Computed values

When B on Ga's site next to O on N's site in wurtzite GaN (P63mc) (charge +1, Cs symmetry, atom: the defect's B, with 3 N as neighbours) is calculated with r2SCAN, the on-site force constant (stiffest axis, with all other atoms held) is 26.5 eV/Å², the on-site force constant (middle axis, with all other atoms held) is 25.4 eV/Å² and the on-site force constant (softest axis, with all other atoms held) is 15.7 eV/Å².
We ran r2SCAN on P(Te)–P(Te) in CdTe (charge +1, C2v symmetry, atom: one of the defect's two P, with 1 P and 3 Cd as neighbours) and found that its on-site force constant (stiffest axis, with all other atoms held) is 13.6 eV/Å², its on-site force constant (middle axis, with all other atoms held) is 8.17 eV/Å² and its on-site force constant (softest axis, with all other atoms held) is 4.11 eV/Å².
We ran r2SCAN on C(Si)–H(i) in β-SiC (3C polytype, charge +1, C3v symmetry, atom: the defect's C, with 3 C and 1 H as neighbours) and found that its on-site force constant (stiffest axis, with all other atoms held) is 28.1 eV/Å², its on-site force constant (middle axis, with all other atoms held) is 28.1 eV/Å² and its on-site force constant (softest axis, with all other atoms held) is 18.8 eV/Å².
When N(O)–H(i) in o-HfO2 (Pca21) (charge +2, at a 3-fold site of O, C1 symmetry, atom: the defect's H, with 1 N as neighbours) is calculated with r2SCAN, the on-site force constant (stiffest axis, with all other atoms held) is 40.8 eV/Å², the on-site force constant (middle axis, with all other atoms held) is 6.44 eV/Å², the on-site force constant (softest axis, with all other atoms held) is 2.75 eV/Å² and the harmonic zero-point energy with H less that with D is 97 meV.
When N on C's site next to Si on C's site in C (Fd-3m) (charge 0, Cs symmetry, atom: the defect's N, with 2 C and 1 Si as neighbours) is calculated with r2SCAN, the on-site force constant (stiffest axis, with all other atoms held) is 59.9 eV/Å², the on-site force constant (middle axis, with all other atoms held) is 46.4 eV/Å² and the on-site force constant (softest axis, with all other atoms held) is 24.3 eV/Å².
We ran r2SCAN on N on O's site next to Si on La's site in hexagonal La2O3 (P-3m1) (charge +3, at a 4-fold site of O, C1 symmetry, atom: the defect's Si, with 3 O and 1 N as neighbours) and found that its on-site force constant (stiffest axis, with all other atoms held) is 49.0 eV/Å², its on-site force constant (middle axis, with all other atoms held) is 37.5 eV/Å² and its on-site force constant (softest axis, with all other atoms held) is 33.1 eV/Å².
When N on As's site next to S on As's site in zinc-blende GaAs (F-43m) (charge +1, Cs symmetry, atom: the defect's N, with 4 Ga as neighbours) is calculated with r2SCAN (remark: the cell may be too small), the on-site force constant (stiffest axis, with all other atoms held) is 10.9 eV/Å², the on-site force constant (middle axis, with all other atoms held) is 9.82 eV/Å² and the on-site force constant (softest axis, with all other atoms held) is 8.91 eV/Å².
When O(i)–O(i) in cubic Y2O3 (Ia-3) (charge -2, C1 symmetry, atom: the defect's O nearest to O, with 1 O and 3 Y as neighbours) is calculated with r2SCAN, the on-site force constant (stiffest axis, with all other atoms held) is 26.4 eV/Å², the on-site force constant (middle axis, with all other atoms held) is 15.2 eV/Å² and the on-site force constant (softest axis, with all other atoms held) is 4.60 eV/Å².
When B(Mg) in MgO (charge 0, C3v symmetry, atom: the defect's B, with 3 O and 3 Mg as neighbours) is calculated with r2SCAN, the on-site force constant (stiffest axis, with all other atoms held) is 18.8 eV/Å², the on-site force constant (middle axis, with all other atoms held) is 16.7 eV/Å² and the on-site force constant (softest axis, with all other atoms held) is 16.6 eV/Å².
When Hf(Ge)–H(i) in quartz-type GeO2 (charge +1, C1 symmetry, atom: the defect's H, with 1 O as neighbours) is calculated with r2SCAN, the on-site force constant (stiffest axis, with all other atoms held) is 28.3 eV/Å², the on-site force constant (middle axis, with all other atoms held) is 5.48 eV/Å², the on-site force constant (softest axis, with all other atoms held) is 2.79 eV/Å² and the harmonic zero-point energy with H less that with D is 86 meV.
When Zr on Ga's site next to interstitial H in β-Ga2O3 (C2/m) (charge 0, at a 6-fold site of Ga, Cs symmetry, atom: the defect's H, with 2 Ga, 1 Zr and 4 O as neighbours) is calculated with r2SCAN, the on-site force constant (stiffest axis, with all other atoms held) is 8.17 eV/Å², the on-site force constant (middle axis, with all other atoms held) is 5.96 eV/Å², the on-site force constant (softest axis, with all other atoms held) is 4.79 eV/Å² and the harmonic zero-point energy with H less that with D is 70 meV.
When Y(Al)–N(i) in AlN (charge 0, Cs symmetry, atom: the defect's N, with 1 N, 2 Al and 1 Y as neighbours) is calculated with r2SCAN, the on-site force constant (stiffest axis, with all other atoms held) is 54.4 eV/Å², the on-site force constant (middle axis, with all other atoms held) is 17.3 eV/Å² and the on-site force constant (softest axis, with all other atoms held) is 8.61 eV/Å².
When Al(Si)–Sn(Si) in quartz (SiO2) (P3221) (charge 0, C1 symmetry, atom: the defect's Al, with 4 O as neighbours) is calculated with r2SCAN, the on-site force constant (stiffest axis, with all other atoms held) is 36.7 eV/Å², the on-site force constant (middle axis, with all other atoms held) is 25.5 eV/Å² and the on-site force constant (softest axis, with all other atoms held) is 15.0 eV/Å².
When P(In)–H(i) in InP (charge +1, C3v symmetry, atom: the defect's H, with 1 P as neighbours) is calculated with r2SCAN (remark: further local modes may be missing), the on-site force constant (stiffest axis, with all other atoms held) is 19.6 eV/Å², the on-site force constant (middle axis, with all other atoms held) is 2.02 eV/Å², the on-site force constant (softest axis, with all other atoms held) is 2.02 eV/Å² and the harmonic zero-point energy with H less that with D is 68 meV.
We ran r2SCAN on N(O)–V(Al) in rhombohedral LaAlO3 (R-3c) (charge +2, C1 symmetry, atom: the defect's N, with 2 O and 3 La as neighbours) and found that its on-site force constant (stiffest axis, with all other atoms held) is 48.8 eV/Å², its on-site force constant (middle axis, with all other atoms held) is 46.6 eV/Å² and its on-site force constant (softest axis, with all other atoms held) is 7.96 eV/Å².
We ran r2SCAN on C on O's site next to Zn on Al's site in α-Al2O3 (R-3c) (charge +1, C1 symmetry, atom: the defect's C, with 2 O, 1 Zn and 2 Al as neighbours) and found that its on-site force constant (stiffest axis, with all other atoms held) is 28.3 eV/Å², its on-site force constant (middle axis, with all other atoms held) is 21.8 eV/Å² and its on-site force constant (softest axis, with all other atoms held) is 14.2 eV/Å².
We ran r2SCAN on C on As's site next to O on As's site in zinc-blende AlAs (F-43m) (charge 0, Cs symmetry, atom: the defect's O, with 3 Al as neighbours) (remark: further local modes may be missing) and found that its on-site force constant (stiffest axis, with all other atoms held) is 10.4 eV/Å², its on-site force constant (middle axis, with all other atoms held) is 9.87 eV/Å² and its on-site force constant (softest axis, with all other atoms held) is 5.63 eV/Å².
We ran r2SCAN on V(Te)–H(i) in ZnTe (charge +1, C2v symmetry, atom: the defect's H, with 2 Zn as neighbours) and found that its on-site force constant (stiffest axis, with all other atoms held) is 4.37 eV/Å², its on-site force constant (middle axis, with all other atoms held) is 1.95 eV/Å², its on-site force constant (softest axis, with all other atoms held) is 1.38 eV/Å² and its harmonic zero-point energy with H less that with D is 44 meV.
When V(O)–H(i) in cuprite (Cu2O) (charge -1, C2v symmetry, atom: the defect's H, with 4 Cu as neighbours) is calculated with r2SCAN, the on-site force constant (stiffest axis, with all other atoms held) is 5.40 eV/Å², the on-site force constant (middle axis, with all other atoms held) is 3.61 eV/Å², the on-site force constant (softest axis, with all other atoms held) is 1.12 eV/Å² and the harmonic zero-point energy with H less that with D is 49 meV.
We ran r2SCAN on Si(Ga)–Zn(Ga) in CuAu-I ordered In0.5Ga0.5As (In and Ga in alternate (001) planes (the real alloy is mostly random), charge 0, Cs symmetry, atom: the defect's Si, with 4 As as neighbours) and found that its on-site force constant (stiffest axis, with all other atoms held) is 11.8 eV/Å², its on-site force constant (middle axis, with all other atoms held) is 10.5 eV/Å² and its on-site force constant (softest axis, with all other atoms held) is 10.4 eV/Å².
We ran r2SCAN on Ge(Si)–Li(i) in Si (charge +1, C3v symmetry, atom: the defect's Li, with 1 Ge and 9 Si as neighbours) and found that its on-site force constant (stiffest axis, with all other atoms held) is 4.15 eV/Å², its on-site force constant (middle axis, with all other atoms held) is 3.97 eV/Å² and its on-site force constant (softest axis, with all other atoms held) is 3.94 eV/Å².